Calculated properties

Crystal & Symmetry & Case & Theory & Remark & Result \\
\hline
regular zinc-oxygen bond near the interface of amorphous SiO2 on amorphous InGaZnO4 & - & 0.6 Å into the amorphous SiO2 from interface 1, total charge 0, reaction: Zn-O + H2O → Zn-OH + H-O & HSE06 & one path at one site in one model; the bonds that change differ from those named; not checked against measurements & initial-state energy relative to the isolated neutral site and gas-phase H2O -0.16 eV; transition-state energy relative to the isolated neutral site and gas-phase H2O 1.96 eV; EFS − E(site⁰) − E(H2O, gas) 1.68 eV \\
SiI2OH adsorbed on Si-terminated tetragonal MoSi2(112) & - & - & rev-vdW-DF2 & this method missed its lab check; some starts fell apart, so it may be short-lived & E_form using H2O, SiH4, HI and H2 gases as references -3.64 eV \\
boron phosphide & F-43m & (111) coherent twin boundary, rotation-type twin, boundary-to-boundary separation 34 Å & HSE06 on r2SCAN geometries & not checked against measurements; a shift away from the gap comes only from the repetition & calculated bandgap narrowing -0.032 eV; VBM shift relative to the perfect crystal 0.025 eV; conduction band offset relative to the perfect crystal (positive upward) 0.057 eV \\
Si2Cl6* → 2 SiCl3* on Si-terminated NiSi2(111) & - & - & harmonic transition-state theory on RPBE//rev-vdW-DF2 & a lower path, on which other bonds change too, may exist; only an estimate, as no saddle converged; the reactant is unbound in this method, so this means little & log10 of the forward rate constant in s⁻¹ at 200 °C -3.8; log10 of the forward rate constant in s⁻¹ at 300 °C -0.9; log10 of the forward rate constant in s⁻¹ at 400 °C 1.2 \\